First-principles data

## amorphous InGaZnO4 of low density (5.24 g/cm³), Ga atom (bonded to 4 O; 3.65 Å from the defect) at interstitial H (charge -1; as H on metal; nearest metals Zn at 1.6 Å, Zn at 1.7 Å, Ga at 3.0 Å, In at 3.1 Å and Zn at 3.1 Å)
DFT-r2SCAN results
remark: not checked against measurements; a learned potential made the glass; usually not the lowest form at this charge; includes a lasting rearrangement of the glass; without the cell's charged background, about 0.2 eV higher per unit of positive charge; with the core hole its sign may differ
initial-state Ga 1s binding energy relative to the average for gallium in the defect-free film: -0.16 eV
initial-state ΔBE(Ga 1s) vs. the same atom without the defect: -0.20 eV